hydroxylated monoclinic HfO2(-111), with 2.3 terminal OH, 2.3 bridging OH and 2.3 H2O per nm², C atom (in C5HF6O2; bonded to O and 2 C; one of 2 alike) of reacted hexafluoroacetylacetone (enol) (split into C5HF6O2 (on Hf) and H (on O)), coverage 0.76 per nm² by r2SCAN on r2SCAN+rVV10 geometries (remark: other products may be lower) → ground-state QTAIM charge of C 0.89 e, difference between the highest and lowest initial-state C 1s shifts of like atoms 0.14 eV